First-principles data

Compound & Case & Theory & Remark & Barrier height referenced to the adsorbed state [eV] & E$_{TS}$ − E(separated reactants) [eV] & Reverse reaction barrier [eV] \\
\hline
α-cristobalite SiO2(101) with 4.9 single silanols per nm² & reaction O-Mo(NtBu)2(NMe2)* + H2O → O-Mo(NtBu)(NHtBu)(NMe2)(OH)* (addition across a double bond; following O-H* + Mo(NtBu)2(NMe2)2 → O-Mo(NtBu)2(NMe2)* + HNMe2; the grafted Mo is bonded to one O of the surface), 1.63 nm² cell & HSE06-D3(BJ)//r²SCAN+rVV10 & not checked against measurements & 0.73 & 0.01 & 0.38 \\